Computed values

We ran ωB97X-D3(BJ) on gaseous Mo(acac)3 (name: tris(acetylacetonato)molybdenum) and found that its Mo–O distance (center to ligand) is 2.098 Å, its smallest oxygen–molybdenum–oxygen angle is 86 degrees and its largest angle subtended at Mo by two O atoms is 178 degrees.
We ran HSE06 on Ge dangling bond back-bonded to two Ge and one O near the Al$_2$O$_3$/Ge(001) interface (0.3 Å into the Ge from interface 2, the lower (001) face of Ge against Al2O3, total charge 0, reaction: Ge• + HF → Ge-F + H) (remark: one path at one site in one model; not checked against measurements) and found that its reaction energy ΔE$_r$ with non-interacting reactants and non-interacting products is 1.83 eV.
When the reaction Si-C + HCl → Si-Cl + H-C of one molecule with one Si-C bond in hydrogen-free a-SiOC containing 9 at.% carbon (Si$_{42}$C$_{10}$O$_{64}$ cell) (at one 1.97 Å bond picked for a low transition state, with the attacked Si bonded to 2 O and 2 C, and the leaving C to 4 Si at angles of 84°, 104° and 129° to the bond, with the molecule beside it, before it reacts) is calculated with r²SCAN+rVV10 (remark: the glass is a bond-switching model), the attacked-Si Bader charge is 3.02 e, the Bader effective charge of the departing C atom is -2.68 e, the q$_{Bader}$(Cl of the molecule) is -0.33 e and the Bader charge of the transferred hydrogen is 0.33 e.
We ran r2SCAN on Hf on In's site next to a vacancy of Ga in InGaZnO4 (P2/m) (with its cations ordered, on the In site with 6 O neighbours at a mean 2.19 Å, net spin 3 μB at charge +3 and 2 μB at charge +2) (remark: the same atoms are lower as another defect; the spin is unsure; one charge would lose its carrier to a band) and found that its mass-weighted structural difference ΔQ = (Σ m$_i$ ΔR_i²)^½ between charge states +3 and +2 is 4.93 amu^½ Å and its largest atom displacement on changing charge state, +3/+2 is 0.82 Å.
We ran r²SCAN on HSE06 geometries on Ga on Al's site next to Mg on Al's site in θ-Al2O3 (C2/m) (charge 0, spin 1/2, on the Al site with 4 O at a mean 1.77 Å and the Al site with 6 O at a mean 1.93 Å, about C1 symmetry, nucleus: Mg with 6 O at 1.96 to 2.13 Å, part of the defect, 2.13 Å from the atom with the most spin) (remark: HSE06, which gave the structure, may spread the hole too far) and found that its ²⁵Mg quadrupolar coupling constant C$_Q$ is 7.23 MHz and its spin density integrated over the atom's Voronoi cell is -0.004 electrons.
We ran rev-vdW-DF2//r²SCAN+rVV10 on the reaction O-Ti(OiPr)3* → O-TiH(OiPr)2* + Me2C=O (β-hydride elimination; following O-H* + Ti(OiPr)4 → O-Ti(OiPr)3* + iPrOH; the grafted Ti is bonded to one O and one OH of the surface) on anatase TiO$_2$(001) surface hydroxylated with 4.7 singly coordinated (terminal) OH per nm² (in-plane supercell area 1.28 nm²) (remark: not checked against measurements) and found that its net reaction energy to the desorbed, separated products is 2.53 eV, its reaction energy to the separated products at the best site found is 2.04 eV, its reaction energy, final state = products on the surface before desorption is 1.94 eV and its desorption energy of the gas-phase product is 0.59 eV.
We ran G0W0@ωB97X-D3(BJ)//ωB97X-D3(BJ) on gaseous NbCl5(NCMe) (name: (acetonitrile)pentachloroniobium) (remark: not checked against measurements) and found that its IE of occupied level 1, numbered from the top with degenerate levels merged is 10.3 eV, its IE of occupied level 2, numbered from the top with degenerate levels merged is 11.0 eV, its IE of occupied level 3, numbered from the top with degenerate levels merged is 11.4 eV, its IE of occupied level 4, numbered from the top with degenerate levels merged is 12.2 eV, its IE of occupied level 5, numbered from the top with degenerate levels merged is 12.9 eV and its IE of occupied level 6, numbered from the top with degenerate levels merged is 13.1 eV.
We ran r²SCAN ΔSCF on HSE06 geometries on an In atom (bonded to 5 O at 2.06 to 2.22 Å; 3.3 Å from the defect's centre; 1.3 Å into the amorphous InGaZnO4 from the interface) at an O vacancy with added S (charge +2; 0.7 Å into the amorphous InGaZnO4 from the interface) in a stack of bilayer of a-Al$_2$O$_3$ on top of a-InGaZnO$_4$ (remark: atoms' shifts narrowly missed their lab check; one small model of the interface; includes a wider rearrangement of the stack; atoms move off their sites) and found that its In 3d core-level shift with respect to the mean binding energy in the interior of a-InGaZnO$_4$ without the defect is 0.79 eV.
When the first intermediate in the aqueous oxidation of the Si-H bond of SiH(SiH3)(OH)-H (a cluster model of silicon) by peracetic acid (3 further explicit waters, etchant at 1 mol/L, multistep oxidation; at this point: adduct) is calculated with ωB97M-V/SMD//B3LYP-D4, the Wiberg bond index (WBI) for the Si-H bond to the departing group is 0.78, the q$_{IAO}$(central Si) is 0.91 e and the IAO-derived partial atomic charge on the H being displaced is -0.28 e.
When Sc replacing Zr in ordered Hf$_{0.5}$Zr$_{0.5}$O$_2$ (No. 65) is calculated with HSE06, the Sc–O nearest-neighbour bond length for charge +1 is 1.99 Å, the Δr(Sc) from the lattice site, q = +1 is 0.30 Å, the Sc–O nearest-neighbour bond length for charge -1 is 2.12 Å and the Δr(Sc) from the lattice site, q = -1 is 0.00 Å.
When the reaction CH3NC(CH3)NCH2O* → CH3NC(CH3)NCH2* + O* on Cu(111) is calculated with harmonic transition-state theory on r²SCAN+rVV10//rev-vdW-DF2 (remark: the same calculation in rev-vdW-DF2 missed its lab check on barriers), the 200 °C forward rate constant, log10(k/s⁻¹) is 2.2, the 300 °C forward rate constant, log10(k/s⁻¹) is 4.0, the 400 °C forward rate constant, log10(k/s⁻¹) is 5.4 and the log10 of the site-normalized backward rate constant in s⁻¹ at unit coverages, 300 °C is 8.7.
We ran r2SCAN on C trapped at a vacancy of Ru in Ru$_2$Al$_3$ (No. 139) (C coordinated by 4 Ru and 1 Al, one Al displaced from its lattice site onto the Ru sublattice) and found that its C Bader charge is -1.03 e and its volume of the C atom's Bader basin is 10.3 Å^3.